formula	symmetry	functional	remark	ρ_calc [g/cm^3]
C24H31BN9Tl	R3m	r²SCAN+rVV10	elastically unstable	1.72